First-principles data

Calculations on Rh5Ge2As (Pbam) with DFT-r2SCAN yield a unscreened plasma energy of free electrons of 2.27 eV, a least unscreened plasma energy over polarisations of 2.10 eV, a lowest plasmon of 21.72 eV, a sunlight absorbed by an opaque piece of 44 %, a daylight through a 10 nm film of 21 % and a width of hyperbolic range of 0.00 eV.
Calculations on La4IrGa12 (Im-3m, #229) with DFT-r2SCAN yield an electrons per atom (filled shells, Ga 4s) of 1.1, a band centre from the Fermi level (filled shells, Ga 4s) of -5.89 eV, an electrons per atom (filled shells, Ga 4p) of 1.9 and a band centre from the Fermi level (filled shells, Ga 4p) of -2.95 eV.
Calculations on clinopyroxene NaCrGe2O6 with r2SCAN+U yield a magnetisation of 0.31 T.
Calculations on CsSrGaSe3 (Cmcm, #63) with r2SCAN+rVV10 shifted to the HSE06 gap yield a calculated onset above band gap of 0.13 eV, an onset of direct absorption at 10 per μm of 4.20 eV, a direct absorption at 589 nm of 0.00 per μm and an efficiency of an ideal solar cell 0.5 μm thick by direct absorption of 15.3 %.
Calculations on Cs2IrCl4F2 (C2/m) with r2SCAN+rVV10 shifted to the HSE06 gap yield a refractive index at 589 nm (at 22° from a) of 1.65, a refractive index at 589 nm (at 17° from b) of 1.81 and a refractive index at 589 nm (at 11° from c) of 1.89.
Calculations on YFO (P63/mmc, #194) with r2SCAN+U shifted to the HSE06 gap yield an onset of direct absorption at 1 per μm of 3.10 eV, a calculated onset above band gap of 0.00 eV, an onset of direct absorption at 10 per μm of 3.16 eV, a direct absorption at 589 nm of 0.00 per μm and an efficiency of an ideal solar cell 0.5 μm thick by direct absorption of 3.5 %.
With DFT-HSE06, we obtain for RbTl3Br4 (Cmmm, #65) a calculated least direct gap of 3.09 eV, a calculated band gap with spin-orbit coupling of 2.75 eV and a calculated least direct gap with spin-orbit coupling of 2.75 eV.
With DFT-r2SCAN, we obtain for Ca3Pd7P2 (Cmmm) a states at the Fermi level per eV per atom of its element (Ca 3d) of 0.27, a states at the Fermi level per eV per atom of its element (Pd 4d) of 0.34 and a states at the Fermi level per eV per atom of its element (P 3p) of 0.72.